Simulation summary

compound & space group & functional & formation enthalpy [eV atom⁻¹] \\
\hline
InSi & I-4m2, No. 119 & PET-MAD-S 1.6 (machine-learned potential) & 0.45 \\
ordered Sn0.125Si0.875C & R3m, No. 160 & DFT (PBE) & -0.06 \\